Task: estimate the PET-OMat-S (machine-learned potential) result for Co2WGe2 (No. 139).
Answer: K0 196 GPa

Q: What does SCAN give for Al2SSe2 (No. 71)?
A: The hole effective mass (harmonic mean over directions) is 0.502 m0.

Task: estimate the rev-vdW-DF2 result for Mo2TaSe2Te4 (P3m1).
Answer: volume 25 Å³/atom

Q: What does DFT (PBEsol) give for Mg3Hg2STe4 (No. 160)?
A: The calculated Eg is 0.4 eV.

Q: What does PBEsol+SOC give for Co3CuO (No. 221)?
A: The electronic density of states near the Fermi level (within about 0.2 eV) is 1.276 states/eV per atom, the largest local magnetic moment (spin contribution) is 1.273 μB and the maximum absolute m_orb over all atomic sites is 0.107 μB.

Task: estimate the DFT-LDA result for Cd5BeS3Te3 (No. 8).
Answer: calculated Eg 0.6 eV

Task: estimate the SevenNet-l3i5+D3(BJ) (machine-learned potential) result for SrSb4O6Br2 (I4/mmm) (+0.75% biaxial strain in the (001) plane).
Answer: volume 18 Å³/atom

Task: estimate the DFT (PBEsol) result for Cs2NaZnF6 (No. 225).
Answer: E_f -2.4 eV/atom

Q: What does ωB97X give for AsSe2 (No. 12) (external pressure of 2 GPa)?
A: The calculated minimum direct band gap is 5.489 eV.

Q: What does HSE06 hybrid DFT give for K5AgO2Te (No. 123) (remark: doubtful)?
A: The CBM effective mass is 0.60 m0.

Q: What does DFT (PBEsol) give for Nb2SiC (No. 194)?
A: The electronic density of states near the Fermi level (within about 0.2 eV) is 0.360 states/eV per atom.

Q: What does MACE-MPA-0 (machine-learned potential) give for Sn4N5 (No. 12)?
A: The E_f is 0.3 eV/atom.